Simulation summary

r2SCAN+rVV10 gives a Ba2 Ca1 In2 P4(010) slab (C2/m) (top layer Ba2 Ca1 In2 P4, then Ba2 Ca1 In2 P4) a surface formation energy of 0.96 J/m².
r²SCAN predicts that a mullite-type Al₈O₅(BO₄)(BO₃)₃(101̄) slab (top layer 4 O, then Al, a half layer of Al₂O₂B₄ and O) has a surface formation energy of 1.13 J/m².
r²SCAN predicts that a tetragonal LaC₂(110) slab (I4/mmm) (top layer LaC₂, then LaC₂) has a surface formation energy of 0.66 J/m².
r2SCAN+U gives a Ba1 F7 Fe1 Mn1(102̄) slab (P2₁/c) (top layer F, then F, F and F) a surface formation energy of 0.39 J/m².